According to rev-vdW-DF2, HfCp(NMe2)3 adsorbed on bare Cu(111) (coverage 0.67 per nm², intact) has a shortest adsorbate–surface N–Cu distance of 2.24 Å.
At the scalar-relativistic r2SCAN level, a free pair of neutral magnesium and manganese atoms (lowest electronic state found) shows an E_HOMO at R = 1.6 Å of -3.36 eV, an E_HOMO at R = 1.8 Å of -3.77 eV, an E_HOMO at R = 2 Å of -3.71 eV, an E_HOMO at R = 2.2 Å of -3.31 eV, an E_HOMO at R = 2.4 Å of -3.03 eV and an E_HOMO at R = 2.6 Å of -3.51 eV.
At the optB88-vdW on rev-vdW-DF2 geometries level, an ordered monolayer of the thiol C11H22S (R-SH → RS* + H*, R = undec-10-enyl, H* on a surface anion) on clean Cu2O(111) (4.84 molecules per nm², 3 per cell) (remark: not checked against measurements; a non-stoichiometric surface may be more stable; the molecules pull a cation off the surface, and may etch it) shows a reaction energy per molecule relative to the uncoated surface and gas-phase molecules (negative = favorable) of -2.81 eV.
According to rev-vdW-DF2 on r2SCAN+rVV10 geometries, the reaction La-O + H2O → La-OH + H-O of one molecule with one La-O bond in LaAlO3 in the amorphous state (at the bond with the lowest transition state found) (remark: barely checked against measurements; a learned potential made the glass; probably about 0.2 eV too low, to judge by coupled cluster on molecules; the search is unsure in glasses with a metal; the molecule may have easier ways to react; the attacked bond doesn't fully break) has a transition-state energy above the molecule's lowest state beside the bond of 0.03 eV.
At the PBEsol on HSE06 geometries level, Ga_{Si}-Fe_{i} in diamond cubic Si in Fd-3m, No. 227 (charge +1, spin 2, about Cs symmetry, nucleus: Si with 4 Si at 2.35 to 2.42 Å and 1 Fe at 2.46 Å, 2.46 Å from the atom with the most spin, mean of 2 alike) (remark: the isotropic part lacks core polarization) shows a ²⁹Si Fermi contact term of 1.77 MHz and a b(²⁹Si) (A∥ = a + 2b) of 1.18 MHz.
At the HSE06 at r2SCAN's lattice level, Mg_{Zn}-H_{i} in wurtzite ZnO in P63mc, No. 186 (charge +1, Cs symmetry, local vibrational mode: the 3rd highest of 7 found about its light atoms, a bend or wag of H across its bond to O) shows a harmonic frequency of 649 cm-1.
At the ωB97M-V//ωB97X-D3(BJ) level, the gas-phase dissociative electron attachment e⁻ + c-Si5H10 → H9Si5 (SMILES [SiH]1[SiH2][SiH2][SiH2][SiH2]1) + H⁻ (parent molecule: cyclopentasilane) (remark: not checked against measurements) shows a thermochemical threshold at 0 K of 2.90 eV.
According to PBEsol on HSE06 geometries, N on O's site in anatase TiO2 in I41/amd (charge +2, spin 1/2, about Cs symmetry) (remark: this charge is never the stable one) has a total nitrogen spin population of 0.64 electrons, a total oxygen spin population of 0.36 electrons and a total titanium spin population of 0.00 electrons.
According to r2SCAN with HSE06 band edges, Mo_{i} in zinc-blende BP in F-43m, No. 216 (remark: a lower state may be missing) has a zero-phonon line (ZPL) for electron capture at q = +1 of 1.20 eV, a relaxation energy for electron capture in charge state +1 of 0.19 eV, a mean energy of the phonons coupled to electron capture by a center of charge +1 of 48 meV, a lower bound on the Huang–Rhys factor S for electron capture in charge state +1 of 4.0, a classical electron capture barrier for charge state +1 of 1.35 eV and a full width at half maximum of the emission band at room temperature for electron capture at charge +1 of 0.26 eV.
At the PBE0-D3(BJ) on r2SCAN+rVV10 geometries level, one H2 molecule in amorphous Nb2O5 (remark: not checked against measurements; a learned potential made the glass) shows an activation energy for permeation, from the gas phase to the top of the easiest path through the glass (median of 5 cells) of 0.69 eV and a median diffusion barrier over 5 cells (highest point on the lowest-barrier path through the glass, relative to the lowest-energy site) of 0.83 eV.
According to transition-state theory on r2SCAN+rVV10 (no better than guessing on published processes), the initial uptake of SiH2I2 with no inhibitor on Si(100)-(2×1), with one H on each dimer atom versus amorphous Si3N4 with 4.3 NH2 and 4.3 NH per nm² (precursor at 10 Pa) (remark: this method missed its lab check on sticking probabilities; first steps on ideal surfaces, not a film's selectivity; one patch of a glass that a learned potential made; the limits are for a further step that takes 1 s or no time; the slab has a lower form; this approach missed its lab check on selectivity; uptake on H-terminated Si is rough) has a log10 relative uptake rate (H-terminated Si vs. Si3N4, 250 °C, lower limit) of -15.0, a log10 relative uptake rate (H-terminated Si vs. Si3N4, 400 °C, lower limit) of -11.2, a log10 relative uptake rate (H-terminated Si vs. Si3N4, 550 °C, lower limit) of -8.8, an upper limit of the log10 uptake rate ratio, H-terminated Si vs. Si3N4, at 250 °C of -13.2, an upper limit of the log10 uptake rate ratio, H-terminated Si vs. Si3N4, at 400 °C of -9.8 and an upper limit of the log10 uptake rate ratio, H-terminated Si vs. Si3N4, at 550 °C of -7.6.
According to rev-vdW-DF2//r2SCAN+rVV10, the reaction SiH2* → SiH* + H* (decomposition of an adsorbed fragment; the group's H moves to a surface Si atom that is two bonds from its site) bridging the two atoms of one dimer (Si and Si) on otherwise clean Si(001)-2×1, with one P atom in the nearest like top site that isn't bonded to the site (2.36 nm² cell) (remark: not checked against measurements) has an E_rxn of -0.16 eV.